Computed values

crystal; system; theory; remark; classical thermal barrier for electron capture from the 1D configuration-coordinate model, starting charge state +2 [eV]; Marcus electron-capture barrier, q = +2 [eV]; height of the crossing point above the initial-state minimum in the configuration coordinate diagram, hole capture at q = +1 [eV]; hole capture barrier from Marcus theory (initial charge state +1) [eV]
GaN (gallium nitride); O_N-V_N complex, net spin moment: 0 μB for charge +2, 1 μB for charge +1, metastable defect configuration for charge +2; r2SCAN; "the pair isn't bound at some charges; such barriers missed their lab check, and real ones can be far lower"; 0.00; 0.01; 0.44; 0.45